r²SCAN gives AgP8I (space group P21/m) a splitting between the top two valence bands at the VBM of 0.43 eV, a minimum energy separation to the next conduction band for states near the CBM of 0.17 eV, a minimum energy spacing between the highest and second-highest valence bands near the band edge of 0.12 eV, an absolute CBM offset between spin channels of 0.00 eV, an abs(Ev↑ − Ev↓) of 0.00 eV and a heavier-carrier mean m* of 0.34 m0.
r2SCAN+rVV10 gives CsSb2Br7 (space group I4/mmm) a splitting between the top two valence bands at the VBM of 0.31 eV, a minimum energy separation to the next conduction band for states near the CBM of 0.00 eV, a minimum energy spacing between the highest and second-highest valence bands near the band edge of 0.27 eV and a heavier-carrier mean m* of 0.21 m0.